At the r2SCAN+rVV10 level, monoclinic CeCs2Br4Cl2 [#12] shows a specific heat capacity at constant volume cV (T = 298 K) of 0.275 J g⁻¹ K⁻¹.
At the r2SCAN+rVV10 level, tetragonal barium bismuth oxide (Ba4Bi2O) [#107] shows a specific heat capacity at constant volume cV (T = 298 K) of 0.173 J g⁻¹ K⁻¹.
At the r²SCAN level, MnCr2Se4 [C2/m] shows a specific heat capacity at constant volume cV (T = 298 K) of 0.346 J g⁻¹ K⁻¹.
At the r²SCAN level, hexagonal lanthanum nickel aluminum sulfide (La3NiAlS7) [#173] shows a specific heat capacity at constant volume cV (T = 298 K) of 0.375 J g⁻¹ K⁻¹.
At the r2SCAN+U level, triclinic bismuth manganese fluoride (Bi2MnF12) [#1] shows a specific heat capacity at constant volume cV (T = 298 K) of 0.445 J g⁻¹ K⁻¹.
At the r²SCAN level, MgZrN2 [Pnma] shows a specific heat capacity at constant volume cV (T = 298 K) of 0.516 J g⁻¹ K⁻¹.
According to r2SCAN+rVV10, orthorhombic barium yttrium silver selenide (BaYAgSe3) [#63] has a specific heat capacity at constant volume cV (T = 298 K) of 0.254 J g⁻¹ K⁻¹.
At the r2SCAN+rVV10 level, Ba3TaAs3O [Pnma] shows a specific heat capacity at constant volume cV (T = 298 K) of 0.223 J g⁻¹ K⁻¹.
According to r2SCAN+U, tetragonal magnesium nickel oxide (MgNiO2) [#123] has a specific heat capacity at constant volume cV (T = 298 K) of 0.666 J g⁻¹ K⁻¹.
According to r²SCAN, tetragonal ordered Cd0.5Zn0.5S [#122] has a specific heat capacity at constant volume cV (T = 298 K) of 0.378 J g⁻¹ K⁻¹.
According to r²SCAN, orthorhombic IrAsSe [#29] has a specific heat capacity at constant volume cV (T = 298 K) of 0.199 J g⁻¹ K⁻¹.
According to r2SCAN+U, rhombohedral magnesium manganese oxide (MgMn3O7) [#148] has a specific heat capacity at constant volume cV (T = 298 K) of 0.627 J g⁻¹ K⁻¹.
At the r²SCAN level, In2AlP3 [I-4m2] shows a specific heat capacity at constant volume cV (T = 298 K) of 0.376 J g⁻¹ K⁻¹.
At the r²SCAN level, orthorhombic yttrium rhenium oxide (Y3ReO7) [#20] shows a specific heat capacity at constant volume cV (T = 298 K) of 0.382 J g⁻¹ K⁻¹.
According to r2SCAN+rVV10, triclinic C14H26CoO6 [#2] has a specific heat capacity at constant volume cV (T = 298 K) of 1.24 J g⁻¹ K⁻¹.
At the r²SCAN level, monoclinic barium copper magnesium fluoride (BaCuMgF7) [#14] shows a specific heat capacity at constant volume cV (T = 298 K) of 0.585 J g⁻¹ K⁻¹.
According to r2SCAN+U, monoclinic yttrium manganese fluoride (YMnF5) [#15] has a specific heat capacity at constant volume cV (T = 298 K) of 0.638 J g⁻¹ K⁻¹.
At the r²SCAN level, inverse spinel magnesium gallium oxide [#74] shows a specific heat capacity at constant volume cV (T = 298 K) of 0.557 J g⁻¹ K⁻¹.
At the r2SCAN+rVV10 level, monoclinic strontium gallium arsenide (Sr3Ga2As4) [#15] shows a specific heat capacity at constant volume cV (T = 298 K) of 0.307 J g⁻¹ K⁻¹.
According to r²SCAN, rhombohedral potassium praseodymium oxide (KPrO2) [#166] has a specific heat capacity at constant volume cV (T = 298 K) of 0.417 J g⁻¹ K⁻¹.
According to r²SCAN, monoclinic silver gold fluoride (Ag5AuF4) [#8] has a specific heat capacity at constant volume cV (T = 298 K) of 0.290 J g⁻¹ K⁻¹.
At the r²SCAN level, SiO2 [Cc] shows a specific heat capacity at constant volume cV (T = 298 K) of 0.736 J g⁻¹ K⁻¹.
According to r2SCAN+U, kagome-staircase nickel orthovanadate has a specific heat capacity at constant volume cV (T = 298 K) of 0.588 J g⁻¹ K⁻¹.
According to r2SCAN+U+rVV10, orthorhombic cobalt manganese oxide (CoMnO4) [#26] has a specific heat capacity at constant volume cV (T = 298 K) of 0.571 J g⁻¹ K⁻¹.
According to r²SCAN, wurtzite-derived Mg2SbN3 [#36] has a specific heat capacity at constant volume cV (T = 298 K) of 0.507 J g⁻¹ K⁻¹.
According to r2SCAN+rVV10, trigonal Ba3Te2Se [#164] has a specific heat capacity at constant volume cV (T = 298 K) of 0.197 J g⁻¹ K⁻¹.
At the r2SCAN+rVV10 level, trigonal cesium gold sulfide (CsAu3S2) [#164] shows a specific heat capacity at constant volume cV (T = 298 K) of 0.178 J g⁻¹ K⁻¹.
According to r2SCAN+rVV10, triclinic C4H6CdClN2O4P [#2] has a specific heat capacity at constant volume cV (T = 298 K) of 0.695 J g⁻¹ K⁻¹.
At the r2SCAN+rVV10 level, monoclinic MnSe2O8 [#12] shows a specific heat capacity at constant volume cV (T = 298 K) of 0.570 J g⁻¹ K⁻¹.
According to r2SCAN+rVV10, tetragonal AuK5O2Te [#123] has a specific heat capacity at constant volume cV (T = 298 K) of 0.378 J g⁻¹ K⁻¹.
At the r²SCAN level, LiTa3O8 [P21/c] shows a specific heat capacity at constant volume cV (T = 298 K) of 0.329 J g⁻¹ K⁻¹.
According to r2SCAN+rVV10, tetragonal barium platinum selenide (Ba5PtSe4) [#139] has a specific heat capacity at constant volume cV (T = 298 K) of 0.204 J g⁻¹ K⁻¹.